When Al on Zr's site in a stack of orthorhombic Hf0.5Zr0.5O2 between W(001) electrodes with 6.0 more O per nm² (interface 1, orthorhombic Hf0.5Zr0.5O2 side, 8.1 Å from the electrode's outermost atomic plane, site with 7 bonds to O, sheet density 7.5×10¹³ cm⁻²) is calculated with r²SCAN (remark: one site in one model; not checked against measurements), the formation energy at the electrode's Fermi level, against fcc Al and hcp Zr is 2.22 eV.
When N substituting for O in a TiN(001)/monoclinic ZrO2(010)/TiN(001) stack (3.4 Å from the electrode's outer plane at interface 1, in the monoclinic ZrO2, at a site bonded to 1 Ti + 2 Zr, 9.2×10¹³ per cm²) is calculated with GGA-PBEsol (remark: one site in one model; the defect moves or rebonds away from this site; includes a wider rearrangement of the stack; not checked against measurements), the formation energy with the electron reservoir at the electrode Fermi level and N2 and O2 molecules as the atomic reservoirs is 3.02 eV.
When La-for-Hf substitution in a monoclinic HfO2(010) stack with W(110) electrodes on both sides (2.6 Å from the electrode surface plane at interface 1, coordinated by 5 O, 9.4×10¹³ cm⁻²) is calculated with LAK (remark: one site in one model; not checked against measurements), the ΔE_f at the electrode Fermi energy (reference states: dhcp-La, hcp-Hf) is 0.25 eV.
We ran HSE on La-for-Hf substitution in a monoclinic HfO2(010) stack with Pt(111) electrodes on both sides (in m-HfO2, 10.5 Å from the outermost atomic plane of the electrode at interface 2, coordinated by 7 O, 9.4×10¹³ cm⁻²) (remark: one site in one model; run without spin; a hybrid's energy for a metal is a doubtful reference; not checked against measurements) and found that its ΔE_f at the electrode Fermi energy (reference states: dhcp-La, hcp-Hf) is 2.19 eV.
When a V_O in a stack of (001) m-HfO2 between (001) Ti3AlC electrodes (in m-HfO2, 4.9 Å from the outermost atomic plane of the electrode at interface 2, coordinated by 3 Hf, 7.5×10¹³ cm⁻²) is calculated with HSE (remark: one site in one model; includes a false magnetism of the electrode; not checked against measurements), the E_f at the electrode's E_F (O2 molecule reference) is 6.49 eV, the oxygen scavenging energy of this site, with the O ending as an interstitial in the electrode interior (negative = favorable) is 2.50 eV, the ΔE_scav for O from this site into a C vacancy already present in the electrode (< 0 favourable) is 1.23 eV and the reaction energy for moving this site's oxygen atom to the nearer interface (negative = exothermic) is 1.18 eV.
We ran HSE on a Ti vacancy in a stack of monoclinic HfO2(010) between TiN(001) electrodes with 3.7 more O per nm² (site in the electrode's interface layer (interface 1), CN(N) = 5, CN(O) = 1, 9.4×10¹³ cm⁻²) (remark: one site in one model; a hybrid's energy for a metal is a doubtful reference; not checked against measurements) and found that its formation energy at the electrode's Fermi level (against hcp Ti) is 4.30 eV.
We ran r²SCAN on a V_O defect in a TiN(111)–orthorhombic Hf0.5Zr0.5O2–TiN(111) capacitor with 5.6×10¹⁴ cm⁻² of excess oxygen (interface #1, 1.5 Å from the electrode's outermost atomic layer, first shell of 2 Hf and 3 Ti, 6.3×10¹³/cm²) (remark: one site in one model; the defect moves or rebonds away from this site; not checked against measurements) and found that its E_f at the electrode's E_F (O2 molecule reference) is 5.27 eV, its oxygen scavenging energy of this site, with the O ending as an interstitial in the electrode interior (negative = favorable) is 6.40 eV, its ΔE_scav for O from this site into a N vacancy already present in the electrode (< 0 favourable) is 0.34 eV and its reaction energy for moving this site's oxygen atom to the nearer interface (negative = exothermic) is 0.65 eV.
When O interstitial in a TaN(001)/amorphous Al2O3/TaN(001) stack (within the electrode, d = 2.9 Å from interface 1, 8.0×10¹³ cm^-2) is calculated with GGA-PBEsol (remark: one site in one model; the defect moves or rebonds away from this site; includes a wider rearrangement of the stack; not checked against measurements), the E_f at the electrode's E_F (O2 molecule reference) is -1.81 eV.
When H interstitial in a TiN(001)/amorphous Ta2O5/TiN(001) stack (5.7 Å from the electrode's outer plane at interface 1, in the amorphous Ta2O5, 8.6×10¹³ per cm²) is calculated with HSE (remark: one site in one model; includes a wider rearrangement of the stack; only one void was searched; not checked against measurements), the E_f at the electrode's E_F (H2 molecule reference) is 0.18 eV.
We ran r²SCAN on V_O in TiN(001)/a-SiO2/TiN(001) with 1.7 additional O/nm² (site in the amorphous SiO2 film with 2 Si bonds, 8.3 Å from the electrode's outermost plane at interface 2, 8.6×10¹³ cm⁻²) (remark: one site in one model; not checked against measurements) and found that its E_f at the electrode's E_F (O2 molecule reference) is 6.52 eV, its E_scav of this O onto an interior N site of the electrode, that N pushed towards or into the interface (negative = favourable) is 4.63 eV, its ΔE_scav for O from this site into a N vacancy already present in the electrode (< 0 favourable) is 1.82 eV and its reaction energy for moving this site's oxygen atom to the nearer interface (negative = exothermic) is 2.22 eV.
When interstitial H in a stack of amorphous Al2O3 between TiN(001) electrodes (3.6 Å inside the electrode from interface 2, 8.6×10¹³ per cm²) is calculated with HSE (remark: one site in one model; not checked against measurements), the E_f at the electrode's E_F (H2 molecule reference) is 2.35 eV.
We ran r²SCAN on C on O's site in a stack of monoclinic HfO2(010) between Mo(110) electrodes with 5.6 more O per nm² (10.0 Å from the electrode's outer plane at interface 1, in the monoclinic HfO2, at a site bonded to 3 Hf, 9.4×10¹³ per cm²) (remark: one site in one model; includes a wider rearrangement of the stack; a lone defect's would differ; not checked against measurements) and found that its ΔE_form (Fermi level of the electrode, bulk graphite and O2 molecule references) is 8.28 eV.
We ran r²SCAN on Mo on Al's site in a stack of amorphous Al2O3 between Mo(110) electrodes with 6.2 more O per nm² (site in the amorphous Al2O3 film with 4 O bonds, 9.5 Å from the electrode's outermost plane at interface 2, 8.9×10¹³ cm⁻²) (remark: one site in one model; includes a wider rearrangement of the stack; not checked against measurements) and found that its formation energy at the electrode's Fermi level (against bcc Mo and fcc Al) is 5.63 eV.
We ran HSE on an interstitial F atom in a stack of amorphous SiO2 between two Mo(110) electrodes, with 1.8 excess O atoms per nm² (5.7 Å from the electrode's outer plane at interface 1, in the amorphous SiO2, 8.9×10¹³ per cm²) (remark: one site in one model; includes a wider rearrangement of the stack; only one void was searched; not checked against measurements) and found that its E_f at the electrode's E_F (F2 molecule reference) is -4.19 eV.
We ran HSE on Al on Ta's site in a stack of amorphous HfO2 between TaN(001) electrodes (site in the electrode's interface layer (interface 1), CN(N) = 5, CN(O) = 1, 8.0×10¹³ cm⁻²) (remark: one site in one model; a hybrid's energy for a metal is a doubtful reference; not checked against measurements) and found that its formation energy at the electrode's Fermi level (against fcc Al and bcc Ta) is -0.45 eV.
We ran LAK on interstitial H in a stack of amorphous SiO2 between Ru(0001) electrodes with 1.1 more O per nm² (1.1 Å from the electrode's outer plane at interface 1, 10.5×10¹³ per cm²) (remark: one site in one model; only one void was searched; not checked against measurements) and found that its E_f at the electrode's E_F (H2 molecule reference) is -0.70 eV.